Calculated properties

| Crystal | Method | Remark | Thermochemical threshold energy at 0 K [eV] |
|---|---|---|---|
| dissociative electron ionisation of isolated SiF$_2$(SH) (products: SiF$_2$, SH⁺, 2 e⁻) | ωB97M-V//ωB97X-D3(BJ) | not checked against measurements | 11.99 |
| gas-phase dissociative electron attachment e⁻ + Mo(NtBu)2Br → Mo(NtBu)Br + NtBu⁻ | ωB97M-V//ωB97X-D3(BJ) | not checked against measurements | 4.03 |
| gas-phase ion-pair formation e⁻ + IrCp(PH3) → Ir(PH3)⁺ + Cp⁻ + e⁻ | r2SCAN-D4//ωB97X-D3(BJ) | not checked against measurements | 9.02 |
| electron-attachment-induced fragmentation of vapor-phase IrClBr$_2$ into IrBr$_2$⁻ and neutral Cl | ωB97M-V//ωB97X-D3(BJ) | not checked against measurements | -0.76 |